{"formula": "clean Ge(001)-2x1", "case": "reaction PH2C(CH3)3(g) → PHC(CH3)3* + H* (dissociative adsorption) at the two atoms of one dimer (bare Ge and bare Ge), 2.56 nm² supercell", "xc": "HSE06-D3(BJ)//r2SCAN+rVV10", "remark": "r2SCAN+rVV10 missed its lab check on barriers", "activation energy from the adsorbed state [eV]": 1.01, "energy of the transition state above the separated reactants [eV]": -0.68, "barrier for the reverse reaction [eV]": 1.15}
{"formula": "SiO2(101) surface (α-cristobalite) bearing 4.9 OH/nm² as single silanols", "case": "reaction O-Mn(C5H5)* + N2H4 → O-Mn(NHNH2)* + CpH (co-reactant's ligand exchange; following O-H* + MnCp2 → O-Mn(C5H5)* + CpH; the grafted Mn is bonded to one O and one OH of the surface), 1.63 nm² supercell", "xc": "RPBE//r2SCAN+rVV10", "remark": "r2SCAN+rVV10 missed its lab check on barriers; the reference surface isn't in its lowest form", "activation energy from the adsorbed state [eV]": 0.83, "energy of the transition state above the separated reactants [eV]": 0.55}
{"formula": "clean Si(111)-(2×2) with adatoms", "case": "reaction PH2C(CH3)3(g) → PHC(CH3)3* + H* (dissociative adsorption; PHC(CH3)3 goes to the Si rest atom and H to the Si adatom) at an adatom and the nearest rest atom (bare Si and bare Si), 1.54 nm² supercell", "xc": "RPBE//r2SCAN+rVV10", "remark": "r2SCAN+rVV10 missed its lab check on barriers; the path was followed in a higher electronic state; the surface has already gained unpaired spins", "activation energy from the adsorbed state [eV]": 0.22}
{"formula": "W(110) at a terrace loading of 0.9 F/nm²", "case": "etch step *WO + *F → WOF(g) (the W is an adatom, and takes F from the terrace), 1.13 nm² supercell", "xc": "RPBE//r2SCAN+rVV10", "remark": "not checked against measurements; a higher saddle may lie on the way; the saddle may be that of another motion", "activation energy [eV]": 0.14, "reverse barrier from the adsorbed products [eV]": 1.16}
{"formula": "hydroxylated monoclinic HfO2(-111), with 2.3 terminal OH and 2.3 bridging OH per nm²", "case": "reaction O-SiH(NMe2)2* + H2O → O-SiH(NMe2)(OH)* + HNMe2 (co-reactant's ligand exchange; following O-H* + SiH(NMe2)3 → O-SiH(NMe2)2* + HNMe2; the grafted Si is bonded to one O of the surface), 1.31 nm² cell", "xc": "rev-vdW-DF2//r2SCAN+rVV10", "remark": "r2SCAN+rVV10 missed its lab check on barriers; a higher saddle may lie on the way; the barrier may be largely the molecule's release from another site", "activation energy from the adsorbed state [eV]": 1.07, "ΔETS (vs. separated reactants) [eV]": -0.18}
{"formula": "H-terminated Si0.5Ge0.5(100)-(2×1) with one H per dimer atom", "case": "etch step (*Ge)(*Si)(*SiH)GeH + H2O(g) → (*Ge)(*SiH)GeH(OH) + *SiH (H2O breaking the Ge-Si back bond), at the reacting Ge, whose initial neighbours H, Si, Si and Ge sit at 1.54, 2.40, 2.46 and 2.44 Å, with cleavage of the 2.40 Å bond, lateral cell area 1.22 nm²", "xc": "HSE06-D3(BJ)//r2SCAN+rVV10", "remark": "r2SCAN+rVV10 missed its lab check on barriers; one random arrangement of the alloy", "activation energy from the adsorbed state [eV]": 1.91, "ΔETS vs. isolated reactants [eV]": 1.68, "reverse activation barrier [eV]": 0.93, "overall reaction barrier, taken as the greatest climb from any state to one after it [eV]": 1.91}
{"formula": "TiN(111), with a full layer of NH in the places of the next N", "case": "reaction N-H* + Sn(NMe2)4 → N-Sn(NMe2)3* + HNMe2 (first ligand exchange), 0.93 nm² cell", "xc": "rev-vdW-DF2//r2SCAN+rVV10", "remark": "r2SCAN+rVV10 missed its lab check on barriers; a lower path may exist; a structure isn't fully relaxed; the saddle covers only part of the step", "activation energy from the adsorbed state [eV]": 0.77, "energy of the transition state above the separated reactants [eV]": 0.02, "reverse barrier from the adsorbed products [eV]": 1.29, "overall activation energy, largest rise from any state to a later one, with desorption included [eV]": 0.77}
{"formula": "chlorinated α-Al2O3(0001) with terminal Cl at 5.1 nm⁻² and bridging OH at 5.1 nm⁻²", "case": "reaction O-H* + Hf(NEtMe)4 → O-Hf(NEtMe)3* + HNEtMe (first ligand exchange), 1.37 nm² supercell", "xc": "ωB97M-V//r2SCAN+rVV10", "remark": "r2SCAN+rVV10 missed its lab check on barriers; other bonds change too", "ΔE‡ (from an intermediate) [eV]": 1.90, "energy of the transition state above the separated reactants [eV]": 0.44, "barrier for the back reaction out of an intermediate [eV]": 2.90}
{"formula": "hydroxylated hexagonal La2O3(0001) at a coverage of 10.0 OH per nm²", "case": "reaction O-H* + O-La(OH)2* → (O)2La(OH)* + H2O (condensation; following O-H* + LaCp3 → O-La(C5H5)2* + CpH and then O-La(C5H5)2* + H2O → O-La(C5H5)(OH)* + CpH and then O-La(C5H5)(OH)* + H2O → O-La(OH)2* + CpH; the grafted La is bonded to one O and two OH of the surface), 1.20 nm² supercell", "xc": "ωB97M-V//r2SCAN+rVV10", "remark": "not checked against measurements", "activation energy [eV]": 0.78, "reverse barrier from the adsorbed products [eV]": 0.03, "overall activation energy, largest rise from any state to a later one, with desorption included [eV]": 1.76}
{"formula": "adsorbate-free GaN(10-10)", "case": "etch step CF3I(g) → CF3 (on 1 Ga) + I (on 1 Ga), where the CF3 is held only through its F, with no bond from its C to the surface (CF3I breaking its C-I bond), cell area 0.99 nm²", "xc": "RPBE//r2SCAN+rVV10", "remark": "not checked against measurements", "activation energy from the adsorbed state [eV]": 1.35, "ΔETS vs. isolated reactants [eV]": 1.05, "overall reaction barrier, taken as the greatest climb from any state to one after it [eV]": 1.46}
{"formula": "adsorbate-free AlN(10-10)", "case": "etch step CF4(g) → CF2 (on 1 N) + 2 F (each on 1 Al), with the surface's Al-N formed, and Al-N parted (CF4 breaking its C-F bond), cell area 0.93 nm²", "xc": "HSE06-D3(BJ)//r2SCAN+rVV10", "remark": "not checked against measurements; a lower path may exist; crowded by its periodic images", "activation energy from the adsorbed state [eV]": 1.47, "ΔETS vs. isolated reactants [eV]": 1.19, "reverse activation barrier [eV]": 6.43, "overall reaction barrier, taken as the greatest climb from any state to one after it [eV]": 1.47}
{"formula": "MgF2(110)", "case": "ligand transfer F* + HCOOH → HCOO* + HF, which hands HCOO to a top Mg atom (originally bonded to 5 F), 1.58 nm² cell", "xc": "r2SCAN+rVV10", "remark": "this method missed its lab check on barriers; a lower path may exist", "activation energy from the adsorbed state [eV]": 1.20, "ΔETS (relative to the separated reactants) [eV]": -0.37, "reverse barrier from the adsorbed products [eV]": 1.31, "overall energy barrier, desorption included (largest energy rise from any state to any later state) [eV]": 1.29}